Simulation summary

MoNbO6Rb (space group P41, no. 76) by r2SCAN meta-GGA -> mean linear thermal expansion coefficient at 300 K within the full quasi-harmonic approximation (r2SCAN) 5.4 ppm/°C, r²SCAN fraction of the positive part of CTE(300 K) compensated by modes with γi < 0 29 %, min. directional CLTE (r2SCAN, 300 K) -8.4 ppm/°C, maximum coefficient of linear thermal expansion in any direction at 300 K (r2SCAN) 11.4 ppm/°C, lowest axial thermal expansivity at 300 K from DFT with the r2SCAN functional -8.4 ppm/°C
B2O3-I by r2SCAN meta-GGA -> mean linear thermal expansion coefficient at 300 K within the full quasi-harmonic approximation (r2SCAN) 16.2 ppm/°C, r²SCAN fraction of the positive part of CTE(300 K) compensated by modes with γi < 0 5 % [measured: B2O3 (amorphous): linear thermal expansion coefficient 14.93 10⁻⁶/K (293 to 323 K, glass with 0.01 mol% Na2O)]
TmZn3 (space group Pnma, no. 62) by r2SCAN meta-GGA -> mean linear thermal expansion coefficient at 300 K within the full quasi-harmonic approximation (r2SCAN) 17.1 ppm/°C, r²SCAN fraction of the positive part of CTE(300 K) compensated by modes with γi < 0 0.0 %, Young's modulus times the square of the r2SCAN mean linear thermal expansion coefficient at 300 K 30.7 J/(m³ K²)
zinc-blende SZn by r2SCAN meta-GGA -> mean linear thermal expansion coefficient at 300 K within the full quasi-harmonic approximation (r2SCAN) 7.4 ppm/°C, r²SCAN percentage of the remaining modes' thermal expansion offset at 300 K by modes that stiffen with increasing volume 10 % [measured: linear thermal expansion coefficient 6.7 10⁻⁶/K (cubic)]
C2CoLu (space group Amm2, no. 38) by r2SCAN meta-GGA -> mean linear thermal expansion coefficient at 300 K within the full quasi-harmonic approximation (r2SCAN) 7.5 ppm/°C, r²SCAN fraction of the positive part of CTE(300 K) compensated by modes with γi < 0 0.0 %
CdHSbSr (space group P4/nmm, no. 129) by r2SCAN meta-GGA -> mean linear thermal expansion coefficient at 300 K within the full quasi-harmonic approximation (r2SCAN) 20.8 ppm/°C, r²SCAN percentage of the remaining modes' thermal expansion offset at 300 K by modes that stiffen with increasing volume 0.0 %, (∂T/∂P)_S at 300 K (r2SCAN) 11.5 K/GPa
LaPd3S4 (space group Pm-3n, no. 223) by r2SCAN meta-GGA -> mean linear thermal expansion coefficient at 300 K within the full quasi-harmonic approximation (r2SCAN) 9.0 ppm/°C, r²SCAN fraction of the positive part of CTE(300 K) compensated by modes with γi < 0 1 %
YIn2 (space group Imma) by r2SCAN meta-GGA -> mean linear thermal expansion coefficient at 300 K within the full quasi-harmonic approximation (r2SCAN) 16.7 ppm/°C, r²SCAN fraction of the positive part of CTE(300 K) compensated by modes with γi < 0 0.0 %
Ca3ErGa2 (space group Pmc21, no. 26) by r2SCAN meta-GGA -> mean linear thermal expansion coefficient at 300 K within the full quasi-harmonic approximation (r2SCAN) 17.7 ppm/°C, r²SCAN fraction of the positive part of CTE(300 K) compensated by modes with γi < 0 0.0 %, (∂T/∂P)_S at 300 K (r2SCAN) 10.1 K/GPa
GeIr4Zn3 (space group Im-3m, no. 229) by r2SCAN meta-GGA -> mean linear thermal expansion coefficient at 300 K within the full quasi-harmonic approximation (r2SCAN) 10.7 ppm/°C, r²SCAN fraction of the positive part of CTE(300 K) compensated by modes with γi < 0 0.0 %
Al9Os3Pa2 (space group Cmcm, no. 63) by r2SCAN meta-GGA -> mean linear thermal expansion coefficient at 300 K within the full quasi-harmonic approximation (r2SCAN) 8.1 ppm/°C, r²SCAN fraction of the positive part of CTE(300 K) compensated by modes with γi < 0 0.0 %
ZrIrSb (space group F-43m) by r2SCAN, fully quasi-harmonic -> mean linear thermal expansion coefficient at 300 K within the full quasi-harmonic approximation (r2SCAN) 6.7 ppm/°C
half-Heusler HfIrSb (space group F-43m) by r2SCAN, fully quasi-harmonic -> mean linear thermal expansion coefficient at 300 K within the full quasi-harmonic approximation (r2SCAN) 6.6 ppm/°C
Ag7Sn (space group Fm-3m) by r2SCAN meta-GGA -> mean linear thermal expansion coefficient at 300 K within the full quasi-harmonic approximation (r2SCAN) 27.3 ppm/°C, r²SCAN fraction of the positive part of CTE(300 K) compensated by modes with γi < 0 0.0 %, Young's modulus times the square of the r2SCAN mean linear thermal expansion coefficient at 300 K 36.8 J/(m³ K²)
C2LuRh (space group Amm2, no. 38) by r2SCAN meta-GGA -> mean linear thermal expansion coefficient at 300 K within the full quasi-harmonic approximation (r2SCAN) 9.5 ppm/°C, r²SCAN fraction of the positive part of CTE(300 K) compensated by modes with γi < 0 0.0 %
PrNi2Pt3 (space group P6/mmm) by r2SCAN meta-GGA -> mean linear thermal expansion coefficient at 300 K within the full quasi-harmonic approximation (r2SCAN) 9.4 ppm/°C, r²SCAN fraction of the positive part of CTE(300 K) compensated by modes with γi < 0 1 %